First-principles data

We ran r²SCAN+rVV10 on a 2-atom Zn cluster on Mo(110), with half a layer of O in threefold hollows (2×1) (lowest flat-lying form) and found that its shortest Zn-Zn internuclear distance in the cluster is 2.59 Å, its minimum distance to surface O atoms is 2.55 Å, its cluster charge by Bader (QTAIM) partitioning is 0.28 e, its cluster-projected net spin moment, Hirshfeld scheme is 0.0 μ_B and its cluster–substrate binding energy excluding the relaxation of the detached cluster (positive = bound) is 2.56 eV.

We ran r²SCAN+rVV10 on Zn4 cluster on Cu(100) (most stable isomer not lying flat on the surface) and found that its shortest Zn-Zn internuclear distance in the cluster is 2.52 Å, its minimum distance to surface Cu atoms is 2.43 Å, its cluster charge by Bader (QTAIM) partitioning is 0.38 e, its cluster-projected net spin moment, Hirshfeld scheme is 0.0 μ_B and its cluster–substrate binding energy excluding the relaxation of the detached cluster (positive = bound) is 5.56 eV.

We ran PBEsol on Zn_3/W<sub>2</sub>N(001), tetragonal β-Mo<sub>2</sub>N prototype, unterminated (most stable isomer not lying flat on the surface) (remark: the surface is metastable, as it has a lower form) and found that its shortest Zn-Zn internuclear distance in the cluster is 2.48 Å, its minimum distance to surface N atoms is 2.14 Å, its cluster charge by Bader (QTAIM) partitioning is -0.06 e, its cluster-projected net spin moment, Hirshfeld scheme is 0.0 μ_B and its cluster–substrate binding energy excluding the relaxation of the detached cluster (positive = bound) is 3.59 eV.

When Zn_5 on W(110)-(2×1)-O (0.5 ML, threefold hollow sites) (most stable horizontal arrangement) is calculated with r²SCAN+rVV10 (remark: the flat form isn't level), the shortest Zn-Zn internuclear distance in the cluster is 2.52 Å, the minimum distance to surface O atoms is 2.28 Å, the cluster charge by Bader (QTAIM) partitioning is 0.76 e, the cluster-projected net spin moment, Hirshfeld scheme is 0.0 μ_B and the cluster–substrate binding energy excluding the relaxation of the detached cluster (positive = bound) is 6.10 eV.

We ran PBEsol on Zn6 cluster on Rh(111) (most stable horizontal arrangement) and found that its shortest Zn-Zn internuclear distance in the cluster is 2.65 Å, its minimum distance to surface Rh atoms is 2.52 Å, its cluster charge by Bader (QTAIM) partitioning is 1.31 e, its cluster-projected net spin moment, Hirshfeld scheme is 0.0 μ_B and its cluster–substrate binding energy excluding the relaxation of the detached cluster (positive = bound) is 11.30 eV.

When a 3-atom zinc nucleus on the clean GaAs(110) surface (most stable horizontal arrangement) is calculated with r²SCAN+rVV10 (remark: may include a change of the surface itself), the shortest Zn-Zn internuclear distance in the cluster is 2.50 Å, the minimum distance to surface As atoms is 2.45 Å, the cluster charge by Bader (QTAIM) partitioning is 0.85 e, the cluster-projected net spin moment, Hirshfeld scheme is 0.0 μ_B and the cluster–substrate binding energy excluding the relaxation of the detached cluster (positive = bound) is 3.12 eV.